Simulation summary

crystal & system & method & remark & log₁₀ of the reaction probability per gas-surface collision at 300 °C, without blocking by the layer \\
\hline
the reaction Ru(Me-amd)2(CO)2* → Ru(Me-amd)(CO)2* + Me-amd* on Ru(10-15) precovered with 11.8 H per nm² & 1.69 nm² cell, Me-amd: N,N'-dimethylacetamidinate & harmonic transition-state theory on RPBE//rev-vdW-DF2 & the barrier may be far too high, as the path may not begin at the reactant's lowest pose; the saddle has no imaginary mode on a rigid slab; any barrier to entering the layer is left out; may be too fast, as any rise to the separated fragments isn't counted & -17.1 \\